Computed values

Task: estimate the GGA-PBEsol result for Hf$_{4}$Pd in I4/mmm.
Answer: formation enthalpy -0.28 eV per atom

Task: estimate the MACE-MPA-0+D3(BJ) (machine-learned potential) result for Sr$_{4}$Zn$_{3}$HgO$_{8}$ in R$\bar{3}$m.
Answer: formation enthalpy -2.07 eV per atom

Q: What does HSE06 hybrid DFT give for SnSi$_{4}$C$_{2}$Ge$_{3}$ in Imm2 (remark: doubtful: it includes the strain energy of another functional's geometry)?
A: The formation enthalpy is 0.32 eV per atom.

Task: estimate the PET-OMAD-S (machine-learned potential) result for Pd$_{5}$Ag$_{4}$Zn in P4/mmm.
Answer: formation enthalpy -0.14 eV per atom

Q: What does PET-OMat-S (machine-learned potential) give for AlGa$_{5}$Si$_{6}$P$_{6}$ in Cm?
A: The formation enthalpy is -0.28 eV per atom.

Q: What does MACE-MPA-0 (machine-learned potential) give for Ta$_{2}$Co$_{3}$Au$_{2}$ in R$\bar{3}$m?
A: The formation enthalpy is -0.09 eV per atom.

Q: What does MACE-MPA-0 (machine-learned potential) give for orthorhombic antiperovskite Ba$_{3}$GeO?
A: The formation enthalpy is -1.35 eV per atom.

Q: What does SevenNet-l3i5 (machine-learned potential) give for Sc2Pd5PtSi in Cm?
A: The formation enthalpy is -0.88 eV per atom.

Q: What does vdW-DF-C09 give for Mo$_{4}$Pd$_{7}$Pt in C2 (remark: doubtful: it includes the strain energy of another functional's geometry)?
A: The formation enthalpy is -0.17 eV per atom.

Task: estimate the GGA-PBEsol result for β-RbCuC$_{2}$.
Answer: formation enthalpy 0.37 eV per atom

Q: What does HSE06 hybrid DFT give for Be$_{2}$Zn$_{4}$TeSe$_{5}$ in Cm?
A: The formation enthalpy is -0.77 eV per atom.

Task: estimate the r2SCAN meta-GGA result for SnGe$_{5}$Se$_{3}$Te$_{3}$ in Cm.
Answer: formation enthalpy -0.13 eV per atom

Task: estimate the GGA-PBEsol result for Ti$_{4}$AlSb in C2/m.
Answer: formation enthalpy -0.39 eV per atom

Q: What does rev-vdW-DF2 give for Nb$_{5}$GaSn$_{2}$ in C2/c (remark: doubtful: it includes the strain energy of another functional's geometry)?
A: The formation enthalpy is -0.15 eV per atom.

Q: What does optB88-vdW give for RuBiPb in Fdd2 (remark: doubtful: it includes the strain energy of another functional's geometry)?
A: The formation enthalpy is 0.25 eV per atom.

Q: What does vdW-DF3-opt2 give for Bi$_{3}$GaS$_{3}$Te$_{3}$ in Pm (remark: doubtful: it includes the strain energy of another functional's geometry)?
A: The formation enthalpy is -0.34 eV per atom.